Q: What does r2SCAN with a full core hole give for an O atom (neighbours In at 2.06 Å (which has 5 O), Zn at 2.13 Å (5 O), In at 2.15 Å (6 O), In at 2.29 Å (7 O)) in amorphous In-Ga-Zn oxide (In:Ga:Zn = 4:1:1) (defect-free, quenched sample 7, 1 eV broadening, energy scale calibrated to ZnO's measured peak) (remark: not checked against measurements; a learned potential made the glass)?
A: The O K-edge absorption cross section at the 1st of 2 peaks is 1.07 Mb and the X-ray absorption cross-section σ at the 2nd of 2 O K-edge peaks is 0.82 Mb.

Q: What does r2SCAN with a full core hole give for an O atom (neighbours Ga at 1.81 Å (which has 4 O), Ga at 1.86 Å (5 O), Zn at 2.00 Å (4 O)) in gallium zinc oxide (amorphous, 2 Ga per 1 Zn) (sample 1, generated by quenching, no defect introduced, smeared by 1 eV, energy axis anchored to the peak position measured for ZnO) (remark: not checked against measurements; a learned potential made the glass)?
A: The O K-edge absorption cross section at the 1st of 3 peaks is 1.18 Mb, the X-ray absorption cross-section σ at the 2nd of 3 O K-edge peaks is 0.58 Mb and the σ_peak (O K-edge XAS, peak 3 of 3) is 0.55 Mb.

Task: estimate the r2SCAN with half a core hole result for an O atom (neighbours Ga at 1.83 Å (which has 4 O), Zn at 1.98 Å (4 O), Zn at 2.04 Å (5 O), In at 2.63 Å (6 O)) in InGaZnO₄ quenched into the amorphous state at 3 K ps⁻¹ (sample 8, generated by quenching, no defect introduced, smeared by 1 eV, energy axis anchored to the peak position measured for ZnO) (remark: not checked against measurements; a learned potential made the glass).
Answer: O K-edge absorption cross section at the 1st of 2 peaks 1.11 Mb and X-ray absorption cross-section σ at the 2nd of 2 O K-edge peaks 1.28 Mb

Task: estimate the r2SCAN with half a core hole result for an O atom (neighbours Ga at 1.83 Å (which has 4 O), Zn at 1.90 Å (4 O), In at 2.11 Å (6 O)) in amorphous oxide with a metal composition of In:Ga:Zn = 2:1:1 (sample 7, generated by quenching, no defect introduced, smeared by 1 eV, energy axis anchored to the peak position measured for ZnO) (remark: not checked against measurements; a learned potential made the glass).
Answer: O K-edge peak absorption cross section (single peak) 1.08 Mb

Q: What does r2SCAN with a full core hole give for an O atom (neighbours Zn at 1.94 Å (which has 4 O), In at 2.15 Å (6 O), In at 2.19 Å (6 O), In at 2.42 Å (6 O)) in indium zinc oxide (amorphous, 2 In per 1 Zn) (sample 1, generated by quenching, no defect introduced, smeared by 1 eV, energy axis anchored to the peak position measured for ZnO) (remark: not checked against measurements; a learned potential made the glass)?
A: The O K-edge absorption cross section at the 1st of 3 peaks is 1.14 Mb, the X-ray absorption cross-section σ at the 2nd of 3 O K-edge peaks is 0.88 Mb and the σ_peak (O K-edge XAS, peak 3 of 3) is 0.35 Mb.

Q: What does r2SCAN with half a core hole give for an O atom (neighbours Zn at 1.92 Å (which has 4 O), Zn at 1.95 Å (4 O), In at 2.23 Å (6 O), Zn at 2.37 Å (5 O)) in amorphous oxide with a metal composition of In:Ga:Zn = 2:1:3 (sample 7, generated by quenching, no defect introduced, smeared by 1 eV, energy axis anchored to the peak position measured for ZnO) (remark: not checked against measurements; a learned potential made the glass)?
A: The O K-edge absorption cross section at the 1st of 2 peaks is 1.14 Mb and the X-ray absorption cross-section σ at the 2nd of 2 O K-edge peaks is 0.93 Mb.

Q: What does r2SCAN with half a core hole give for an O atom (neighbours In at 2.12 Å (which has 6 O), In at 2.18 Å (6 O), Zn at 2.20 Å (5 O), In at 2.28 Å (5 O)) in indium zinc oxide (amorphous, 1 In per 2 Zn) (sample 6, generated by quenching, no defect introduced, smeared by 1 eV, energy axis anchored to the peak position measured for ZnO) (remark: not checked against measurements; a learned potential made the glass)?
A: The O K-edge absorption cross section at the 1st of 4 peaks is 1.05 Mb, the X-ray absorption cross-section σ at the 2nd of 4 O K-edge peaks is 0.81 Mb, the σ_peak (O K-edge XAS, peak 3 of 4) is 0.95 Mb and the oxygen K-edge X-ray absorption cross section at peak 4 of 4 is 0.47 Mb.

Q: What does r2SCAN with a full core hole give for an O atom (of a hydroxyl; neighbours Ga at 2.03 Å (which has 5 O), Ga at 2.05 Å (6 O), Ga at 2.28 Å (6 O); H at 0.978 Å; 0.98 Å from the defect) at interstitial H (charge +1; as a hydroxyl; nearest metals Ga at 2.4 Å, Ga at 2.5 Å, In at 2.7 Å, Ga at 2.9 Å and Ga at 3.0 Å) in amorphous oxide with a metal composition of In:Ga:Zn = 2:3:1 (broadening of 1 eV, energy axis shifted so the ZnO peak matches experiment) (remark: not checked against measurements; a learned potential made the glass)?
A: The O K-edge absorption cross section at the 1st of 2 peaks is 1.79 Mb and the X-ray absorption cross-section σ at the 2nd of 2 O K-edge peaks is 1.26 Mb.

Task: estimate the r2SCAN with a full core hole result for an O atom (neighbours Ga at 1.83 Å (which has 4 O), Zn at 1.96 Å (4 O), In at 2.10 Å (5 O)) in amorphous oxide with a metal composition of In:Ga:Zn = 4:2:3 (sample 6, generated by quenching, no defect introduced, smeared by 1 eV, energy axis anchored to the peak position measured for ZnO) (remark: not checked against measurements; a learned potential made the glass).
Answer: O K-edge absorption cross section at the 1st of 4 peaks 1.19 Mb, X-ray absorption cross-section σ at the 2nd of 4 O K-edge peaks 0.74 Mb, σ_peak (O K-edge XAS, peak 3 of 4) 0.46 Mb and oxygen K-edge X-ray absorption cross section at peak 4 of 4 0.40 Mb

Q: What does r2SCAN with half a core hole give for an O atom (neighbours Ga at 1.85 Å (which has 4 O), In at 2.10 Å (6 O), In at 2.11 Å (6 O)) in amorphous oxide with a metal composition of In:Ga:Zn = 1:2:1 (sample 6, generated by quenching, no defect introduced, smeared by 1 eV, energy axis anchored to the peak position measured for ZnO) (remark: not checked against measurements; a learned potential made the glass)?
A: The O K-edge absorption cross section at the 1st of 3 peaks is 1.00 Mb, the X-ray absorption cross-section σ at the 2nd of 3 O K-edge peaks is 1.01 Mb and the σ_peak (O K-edge XAS, peak 3 of 3) is 0.84 Mb.

Task: estimate the r2SCAN with a full core hole result for an O atom (neighbours Ga at 1.81 Å (which has 4 O), Zn at 1.85 Å (4 O), Zn at 1.91 Å (4 O)) in amorphous Ga-Zn oxide (Ga:Zn = 1:1) (defect-free, quenched sample 8, 1 eV broadening, energy scale calibrated to ZnO's measured peak) (remark: not checked against measurements; a learned potential made the glass).
Answer: O K-edge absorption cross section at the 1st of 3 peaks 1.12 Mb, X-ray absorption cross-section σ at the 2nd of 3 O K-edge peaks 0.59 Mb and σ_peak (O K-edge XAS, peak 3 of 3) 0.50 Mb

Q: What does r2SCAN with a full core hole give for an O atom (neighbours Ga at 1.90 Å (which has 4 O), Zn at 1.96 Å (4 O), Zn at 1.98 Å (4 O), Zn at 2.36 Å (5 O)) in gallium zinc oxide (amorphous, 1 Ga per 5 Zn) (sample 4, generated by quenching, no defect introduced, smeared by 1 eV, energy axis anchored to the peak position measured for ZnO) (remark: not checked against measurements; a learned potential made the glass)?
A: The O K-edge absorption cross section at the 1st of 2 peaks is 1.18 Mb and the X-ray absorption cross-section σ at the 2nd of 2 O K-edge peaks is 0.44 Mb.

Task: estimate the r2SCAN with half a core hole result for the mean spectrum of 8 random O atoms in amorphous oxide with a metal composition of In:Ga:Zn = 1:3:2 (sample 8, generated by quenching, no defect introduced, smeared by 1 eV, energy axis anchored to the peak position measured for ZnO) (remark: not checked against measurements; a learned potential made the glass).
Answer: O K-edge peak absorption cross section (single peak) 1.10 Mb

Q: What does r2SCAN with half a core hole give for an O atom (of a hydroxyl; neighbours In at 2.13 Å (which has 6 O), In at 2.29 Å (6 O), In at 2.31 Å (5 O); H at 0.989 Å; 0.99 Å from the defect) at interstitial H (charge +1; as a hydroxyl; nearest metals In at 2.3 Å, In at 2.6 Å, In at 2.7 Å, In at 2.7 Å and Ga at 3.0 Å) in indium gallium oxide (amorphous, 2 In per 1 Ga) (broadening of 1 eV, energy axis shifted so the ZnO peak matches experiment) (remark: not checked against measurements; a learned potential made the glass)?
A: The O K-edge absorption cross section at the 1st of 5 peaks is 0.76 Mb, the X-ray absorption cross-section σ at the 2nd of 5 O K-edge peaks is 0.85 Mb, the σ_peak (O K-edge XAS, peak 3 of 5) is 0.99 Mb, the oxygen K-edge X-ray absorption cross section at peak 4 of 5 is 1.18 Mb and the oxygen K-edge X-ray absorption cross section at peak 5 of 5 is 0.63 Mb.

Task: estimate the r2SCAN with a full core hole result for an O atom (neighbours In at 2.16 Å (which has 5 O), In at 2.18 Å (5 O), Zn at 2.22 Å (5 O), In at 2.29 Å (6 O); 2.15 Å from the defect) at an O vacancy (charge +2; the missing O was bonded to 2 In and 1 Zn; nearest metals Zn at 1.7 Å, In at 2.5 Å, In at 2.6 Å, In at 3.4 Å and In at 3.5 Å) in amorphous oxide with a metal composition of In:Ga:Zn = 10:1:1 (broadening of 1 eV, energy axis shifted so the ZnO peak matches experiment) (remark: not checked against measurements; a learned potential made the glass).
Answer: O K-edge absorption cross section at the 1st of 3 peaks 1.09 Mb, X-ray absorption cross-section σ at the 2nd of 3 O K-edge peaks 0.61 Mb and σ_peak (O K-edge XAS, peak 3 of 3) 0.58 Mb

Task: estimate the LAK with a full core hole on r2SCAN geometries result for an O atom (neighbours Ga at 1.81 Å (which has 4 O), Zn at 2.13 Å (4 O), In at 2.18 Å (6 O), In at 2.30 Å (6 O)) in amorphous In-Ga-Zn oxide (In:Ga:Zn = 5:1:6) (defect-free, quenched sample 7, rearranged to a lower form, 1 eV broadening, energy scale calibrated to ZnO's measured peak) (remark: not checked against measurements; a learned potential made the glass).
Answer: O K-edge absorption cross section at the 1st of 3 peaks 1.18 Mb, X-ray absorption cross-section σ at the 2nd of 3 O K-edge peaks 0.63 Mb and σ_peak (O K-edge XAS, peak 3 of 3) 0.54 Mb